| Formula | Case | Functional | Remark | Thermochemical threshold energy at 0 K [eV] |
|---|---|---|---|---|
| RuCl2Br⁺ formation from gas-phase RuCl3Br (e⁻ + RuCl3Br → RuCl2Br⁺ + Cl + 2e⁻) | - | B2GP-PLYP-D3(BJ)//ωB97X-D3(BJ) | not checked against measurements; a ground state's spin is unsure | 11.78 |
| the gas-phase dissociative ionization e⁻ + Ag(O2CH) → Ag⁺ + O2CH + 2 e⁻ | - | PBE0-D3(BJ)//ωB97X-D3(BJ) | not checked against measurements | 10.51 |
| electron-induced loss of a singly charged chlorine cation from gas-phase CoClBr2 leaving neutral CoBr2 and 2 free electrons | - | CCSD(T)//ωB97X-D3(BJ) | not checked against measurements; a large triples correction | 14.80 |
| gas-phase dissociative electron attachment e⁻ + GaEtCl → GaCl⁻ + C2H5 | - | PBE0-D3(BJ)//ωB97X-D3(BJ) | not checked against measurements | 0.45 |
| TaBr2⁺ formation from gas-phase TaOBr2 (e⁻ + TaOBr2 → TaBr2⁺ + O + 2e⁻) | - | B2GP-PLYP-D3(BJ)//ωB97X-D3(BJ) | not checked against measurements | 15.80 |
| electron-impact ion-pair formation from gas-phase CH3CHFCH3 giving CH3CFCH3⁺ and H⁻ | parent molecule: 2-fluoropropane | CCSD(T)//ωB97X-D3(BJ) | not checked against measurements | 10.58 |
| the gas-phase dissociative ionization e⁻ + SiS → Si⁺ + S + 2 e⁻ | - | CCSD(T)//ωB97X-D3(BJ) | not checked against measurements | 14.32 |
| HfBr3⁺ formation from gas-phase HfBr4 (e⁻ + HfBr4 → HfBr3⁺ + Br + 2e⁻) | - | r²SCAN-D4//ωB97X-D3(BJ) | not checked against measurements | 12.14 |
| gas-phase dissociative ionization e⁻ + Me2S2 → CH3SS⁺ + CH3 + 2 e⁻ | parent molecule: dimethyl disulfide | ωB97M-V//ωB97X-D3(BJ) | not checked against measurements | 11.10 |
| gas-phase dissociative ionization e⁻ + AlMe3(OMe2) → AlMe2(OMe2) + CH3⁺ + 2 e⁻ | - | r²SCAN-D4//ωB97X-D3(BJ) | not checked against measurements | 13.54 |
| electron-impact ion-pair formation from gas-phase ZrFCl2 giving ZrCl2⁺ and F⁻ | - | PBE0-D3(BJ)//ωB97X-D3(BJ) | not checked against measurements | 10.68 |
| gas-phase dissociative ionization e⁻ + SiI(OMe) → SiI + OCH3⁺ (rearranged) + 2 e⁻ | - | r²SCAN-D4//ωB97X-D3(BJ) | not checked against measurements | 11.84 |